Calculated properties

AlNiTlF₆ [P312]; r2SCAN+U; net magnetic moment 0.22 μB/atom
CsTcS₂O₈ [P3̄]; r²SCAN; net magnetic moment 0.17 μB/atom
Pt₆Ni₃La₂Ca [R3̄m]; r²SCAN; net magnetic moment 0.13 μB/atom
UNiRbSe₃ [Cmcm]; r2SCAN+rVV10; net magnetic moment 0.17 μB/atom
KAmN₄H₈ [C2/c]; r²SCAN; net magnetic moment 0.43 μB/atom
SnNpK₂S₄ [P2/m]; r2SCAN+rVV10; net magnetic moment 0.00 μB/atom
geigerite (Mn₅(HAsO₄)₂(AsO₄)₂·10H₂O); r2SCAN+U; net magnetic moment 0.09 μB/atom
MnTi₃ [P4/mmm]; r²SCAN; net magnetic moment 0.00 μB/atom
CoCa₂O₄ [P2₁/c]; r2SCAN+U; net magnetic moment 0.00 μB/atom
CrGa₂InSe₆ [C2/c]; r²SCAN; net magnetic moment 0.00 μB/atom
CoIr3 [Pmmn]; r²SCAN; net magnetic moment 0.72 μB/atom
Rh₂Ru₂Ni [C2/c]; r²SCAN; net magnetic moment 0.20 μB/atom